Calculated properties

crystal, space group, system, theory, electronic density of states near the Fermi level (within about 0.2 eV) [states/eV per atom]
Ir3U, Pm-3m, "(111) surface, 6.9 Å film", HSEsol, 0.663